Computed values

Compound  Space group  Theory  Result
elpasolite Cs2F6KYb  -  r²SCAN  total magnetic moment per atom 0.1 μ_B/atom
α′-NaO5V2  -  r²SCAN+U  formation enthalpy -2.4 eV per atom
BiNa2PbTl4  I4/mmm, No. 139  GGA-PBEsol  V/N 28 Å3/atom
F12Li2V5  P2, No. 3  GGA-PBE  total magnetic moment per atom 0.5 μ_B/atom
RhZn2  Pnma, No. 62  r²SCAN  crystal density 9.57 g/cm^3; energy relative to competing phases 9 meV per atom; energy of cohesion 3.21 eV per atom; DOS(EF) 0.32 per eV per atom
RbAu5  P6/mmm  r²SCAN  shear elastic modulus 27 GPa; E 74 GPa
BaIn4Sb4  P-3m1, No. 164  GGA-PBE  formation enthalpy -0.3 eV per atom
Sc2TiFeRu4  I41/amd  r²SCAN  crystal density 8.32 g/cm^3; energy of cohesion 5.77 eV per atom; DOS(EF) 0.527 per eV per atom